crystal & case & method & remark & result \\
\hline
amorphous In-Ga oxide (In:Ga = 3:1) & O atom (bonded to 3 In and 1 Ga; 3.72 Å from the defect) at interstitial H (charge -1; as a hydroxyl; nearest metals Ga at 2.3 Å, In at 2.6 Å, In at 2.8 Å, Ga at 3.0 Å and In at 3.3 Å) & r2SCAN & such values missed their lab check; a learned potential made the glass; the structure isn't a minimum in HSE06; it may ionize in a larger cell; metals trap two of the electrons, and in HSE06 such forms are almost never as stable as charge +1; includes a lasting rearrangement of the glass & ¹⁷O quadrupole coupling constant (C_Q) -4.26 MHz; quadrupolar asymmetry 0.31 \\
a-In–Ga–Zn–O with cation ratio In:Ga:Zn = 1:3:6 & O atom (bonded to 2 Ga and 1 Zn; 2.55 Å from the defect) at an O vacancy (charge 0; the missing O was bonded to 1 Ga and 2 Zn; nearest metals Zn at 1.3 Å, Ga at 1.6 Å, Ga at 2.8 Å, Zn at 2.9 Å and Zn at 3.4 Å) & r2SCAN & such values missed their lab check; a learned potential made the glass & ¹⁷O quadrupole coupling constant (C_Q) 4.82 MHz; quadrupolar asymmetry 0.14 \\
amorphous In-Ga-O with In:Ga = 1:1 & O atom (bonded to 3 In at 2.04 to 2.10 Å), sample 7, generated by quenching, no defect introduced & HSE06 on r2SCAN geometries & such values missed their lab check; a learned potential made the glass & ¹⁷O quadrupole coupling constant (C_Q) 5.36 MHz \\
a-In–Ga–Zn–O with cation ratio In:Ga:Zn = 3:1:1 & O atom (bonded to 2 In, 1 Ga and 2 Zn; 3.61 Å from the defect) at interstitial H (charge +1; as a hydroxyl; nearest metals In at 2.4 Å, Zn at 2.5 Å, Zn at 2.6 Å, In at 2.6 Å and In at 2.6 Å) & HSE06 on r2SCAN geometries & such values missed their lab check; a learned potential made the glass & ¹⁷O quadrupole coupling constant (C_Q) -1.78 MHz \\
a-In–Ga–Zn–O with cation ratio In:Ga:Zn = 2:1:1 & O atom (bonded to 2 In and 1 Zn at 1.94 to 2.17 Å), sample 8, generated by quenching, no defect introduced & HSE06 on r2SCAN geometries & such values missed their lab check; a learned potential made the glass & ¹⁷O quadrupole coupling constant (C_Q) 4.76 MHz \\
amorphous Ga-Zn-O with Ga:Zn = 5:1 & O atom (neighbours Ga at 1.83 Å (which has 5 O), Ga at 1.86 Å (4 O), Ga at 1.92 Å (4 O); 2.37 Å from the defect) at an O vacancy holding one H (charge -1; as H on metal; the missing O was bonded to 2 Ga and 1 Zn; nearest metals Ga at 1.4 Å, Ga at 1.8 Å, Zn at 2.8 Å, Ga at 3.2 Å and Ga at 3.3 Å) & r2SCAN & such values missed their lab check; a learned potential made the glass; metals trap two of the electrons & ¹⁷O quadrupole coupling constant (C_Q) 5.33 MHz; quadrupolar asymmetry 0.29 \\
amorphous In-Zn-O with In:Zn = 1:2 & O atom (bonded to 3 In and 1 Zn; to 4 In without the defect; 2.86 Å from the defect) at interstitial H (charge +1; as a hydroxyl; nearest metals Zn at 2.3 Å, In at 2.7 Å, Zn at 2.8 Å, In at 2.9 Å and Zn at 3.0 Å) & HSE06 on r2SCAN geometries & such values missed their lab check; a learned potential made the glass; includes a lasting rearrangement of the glass & ¹⁷O quadrupole coupling constant (C_Q) 2.97 MHz \\
amorphous In-Ga-O with In:Ga = 1:2 & O atom (bonded to 3 In and 1 Ga; to 2 In and 1 Ga without the defect; 2.89 Å from the defect) at interstitial H (charge -1; as a hydroxyl; nearest metals In at 2.5 Å, In at 2.5 Å, Ga at 2.5 Å, Ga at 2.6 Å and In at 2.6 Å) & r2SCAN & such values missed their lab check; a learned potential made the glass; metals trap two of the electrons, and in HSE06 such forms are almost never as stable as charge +1 & ¹⁷O quadrupole coupling constant (C_Q) 2.86 MHz; quadrupolar asymmetry 0.36 \\